Simulation summary

Compound & Space group & System & Method & Chemical isomer shift of antimony with respect to InSb [mm/s] & Sb quadrupole interaction eQV_zz [mm/s] & Principal component of the electric field gradient at the antimony site [×10²¹ V/m²] & EFG asymmetry (Sb) \\
\hline
Ba$_{7}$BiSb$_{2}$O$_{2}$ & #139 & 121Sb Mössbauer spectrum & r2SCAN+rVV10 & 1.25 & 2.57 & -5.85 & 0.00 \\
Sc$_{6}$Ru$_{5}$Sb & #71 & 121Sb Mössbauer spectrum & DFT-r2SCAN & 1.57 & 0.95 & -2.17 & 0.67 \\
Nb$_{8}$RhSi$_{2}$Sb$_{4}$ & #121 & 121Sb Mössbauer spectrum & DFT-r2SCAN & 2.38 & -2.97 & 6.78 & 0.44 \\
Ba$_{3}$LaSb$_{2}$O$_{9}$ & #164 & 121Sb Mössbauer spectrum & DFT-r2SCAN & 3.02 & 2.78 & -6.35 & 0.00 \\